Simulation summary

MACE-MPA-0 (machine-learned potential) gives a Na-on-Pb substitution (NaPb) (next to 6 Se) in ordered PbSe0.4Te0.6 (C2/m, No. 12) (1 in 15) a substitutional energy of -0.8 eV.